Simulation summary

| compound | system | theory | remark | result |
|---|---|---|---|---|
| ligand-exchange pathway from SiH2ICH2CH3 + Zn(C2H5)2 to SiH2(CH2CH3)2 + Zn(C2H5)I in the gas phase | - | ωB97X-D3(BJ) | - | entropy change from separated reactants to the transition state on the singlet potential energy surface at 298 K and 1 bar -195.4 J/(mol K); ΔZPE‡ (singlet, relative to separated reactants) 3.1 kJ/mol |
| amorphous mixed oxide of indium, gallium and zinc in the atomic proportions 3:2:1 | O atom (bonded to 2 In and 1 Ga; to 2 In and 2 Ga without the defect; 2.69 Å from the defect) at an O vacancy holding one H (charge -1; as H on metal; the missing O was bonded to 1 In, 1 Ga and 1 Zn; nearest metals Zn at 1.9 Å, Ga at 1.9 Å, In at 2.2 Å, Ga at 3.2 Å and In at 3.7 Å) | HSE06 on r2SCAN geometries | such values missed their lab check; a learned potential made the glass; metals trap two of the electrons, and in HSE06 such forms are almost never as stable as charge +1 | ¹⁷O NMR quadrupolar coupling parameter C_Q -3.83 MHz |
| monoclinic hafnium(IV) oxide | vacancy–strontium complex (V_{O}–Sr_{Hf}), charge +1, spin 1/2, on the O site with 3 Hf at a mean 2.08 Å, about C1 symmetry, nucleus: Hf with 7 O at 2.06 to 2.24 Å, 3.54 Å from the atom with the most spin | HSE06 | this charge is never the stable one; the isotropic part lacks core polarization | hafnium-177 hyperfine interaction tensor eigenvalue closest to zero -6.13 MHz; hafnium-177 hyperfine interaction tensor eigenvalue with the middle absolute value -6.20 MHz; principal component of A(¹⁷⁷Hf) with the largest absolute value -6.67 MHz |
| elementary step CHC* → CH* + C* on the Al/Cu-terminated (101) surface of θ-CuAl2 | - | harmonic transition-state theory on r2SCAN+rVV10//rev-vdW-DF2 | the same calculation in rev-vdW-DF2 missed its lab check on barriers; the surface itself rearranges; the saddle has no imaginary mode on a rigid slab | 300 °C reverse rate constant per site at unit coverages, log10(k/s⁻¹) 6.3 |
| an interstitial N2 molecule in amorphous Ga-Zn oxide (Ga:Zn = 1:5) | - | DD-PBE0 | a learned potential made the glass; not checked against measurements; a lower hop is often missed; one hop doesn't show how mobile it is | standard deviation of the lowest single-hop N2 migration barrier over void-adjacent sites in charge state 0 0.54 eV |
| zinc-blende indium monophosphide | phosphorus–magnesium complex (P_{In}–Mg_{In}), charge +1, Cs symmetry, local vibrational mode: the 8th highest of 12 found about its light atoms, in a phonon gap | r2SCAN | its lab check passed, but had no case like this; further local modes may be missing | harmonic isotopic frequency shift on replacing ²⁴Mg with ²⁶Mg at the defect's Mg site -2.1 cm^-1 |
| entrance-channel complex of the protolysis RhF6(g) + CH3C(O)OH(g) → Rh(CH3C(O)O)F5(g) + HF(g) | quartet electronic state | PBE0-D3(BJ)//ωB97X-D3(BJ) | not checked against measurements | relative enthalpy ΔH at 298 K (isolated reactants taken as zero) -99.1 kJ/mol |
| pristine NiAl(110) | ordered monolayer of C6H6O (R-OH → RO* + ½ H2, R = phenyl), 3.46 molecules/nm², 2 per cell | optB88-vdW on rev-vdW-DF2 geometries | not checked against measurements; noisy by about 0.05 eV | work function of the bare surface 4.88 eV |
| the reaction Al(CH2CHCH2)(C2H5)* → Al(C2H5)* + CH2CHCH2* on Al-terminated Ni2Al3(10-11) | - | optB88-vdW//rev-vdW-DF2 | the same calculation in rev-vdW-DF2 missed its lab check; the saddle has no imaginary mode on a rigid slab | transition-state energy relative to the adsorbed reactant 0.02 eV |
| monoclinic HfO2(001) on amorphous SiO2 | Si atom (bonded to 4 O at 1.59 to 1.74 Å; 0.0 Å from the defect's centre; 0.6 Å into the amorphous SiO2 from the interface) at a regular Si atom (as a self-trapping site) (charge +2; 0.6 Å into the amorphous SiO2 from the interface) in a stack | HSE06 ΔSCF | atoms' shifts narrowly missed their lab check; one small model of the interface; the frozen core made Si's shifts 12% too large in test molecules | Si 2p binding energy shift relative to the average inside the defect-free amorphous SiO2 0.88 eV |
| α-diarsenic triselenide | tellurium atom occupying a selenium lattice site, Wyckoff site 4e with 2 As neighbors at an average distance of 2.45 Å, chemical potentials set to those of the pure elements | rev-vdW-DF2 with HSE06 band edges | not checked against measurements | midgap formation energy 0.20 eV; most stable charge state with the Fermi level at midgap 0.00 e |
| hydroxylated m-ZrO2(-111) slab carrying 4.5 bridging OH groups per square nanometre | reaction O-H* + Zr(OMe)4 → O-Zr(OMe)3* + MeOH (first ligand exchange), periodic cell with a 1.33 nm² cross section | rev-vdW-DF2//r2SCAN+rVV10 | r2SCAN+rVV10 missed its lab check on barriers | intrinsic activation energy (adsorbed state to transition state) 0.63 eV; energy of the transition state with respect to the infinitely separated reactants -2.95 eV; reverse energy barrier from the product state before desorption 0.09 eV; overall barrier height including desorption, max(Ej − Ei) over all states i and later states j 1.11 eV |
| V_N–O complex near the Si(001)/Si3N4 interface | z = 2.1 Å into amorphous Si3N4, with z = 0 at interface 1 | HSE06 | one site in one model; includes a wider rearrangement of the stack; the defect moves or rebonds away from this site; not checked against measurements | detachment energy of oxygen as a free atom, with the charge state staying at -1 9.46 eV; Eb vs. free O atom (EF = EC of Si, positive if bound) 9.23 eV |
| Si dangling bond with N_3 back-bonding and an added H, near the Si3N4/Al0.25Ga0.75N interface on the polar faces | 1.0 Å into amorphous Si3N4 from interface 2 (N face, (000-1), of Al0.25Ga0.75N) | HSE06 | one site in one model; a lower structure may be missing; not checked against measurements | energy released on binding a free H atom with the Fermi level in the middle of the Al0.25Ga0.75N band gap 2.57 eV; hydrogen binding energy referenced to the isolated atom in the n-type limit (Fermi energy at the CBM of Al0.25Ga0.75N, positive if favorable) 3.66 eV |
| polar orthorhombic (Pca21) HfO2 with Y on 6.25% of the cation sites and Nb on 6.25% of the cation sites | (001) film, biaxial strain ε = -2%, one Hf28Y2Nb2O64 quasirandom cell, lowest-lying unconstrained +P to −P path found, 32 f.u. | LDA | not checked against measurements; the path passes a structure below both polar states | polarisation switching barrier 32.2 meV per formula unit |
| orthorhombic (Pca2_1) ZrO2(001) ferroelectric capacitor with Ti-terminated TiN(111) electrodes at zero bias | 8 cation planes thick, rock-salt TiN strained to fit the film, abrupt single-domain model, polarization counted from cubic fluorite, with 1/2 O removed and 1/2 N added for each outermost cation at its top interface | TASK on r2SCAN+rVV10 geometries | not checked against measurements; a band edge is near the Fermi level in r2SCAN+rVV10, so carriers may spill into the film; electrons in the film probably pin an interface's barrier; such voltages were far off in lab checks, mostly with the wrong sign | Vbi at D = 0 (top electron barrier minus bottom) 0.02 V |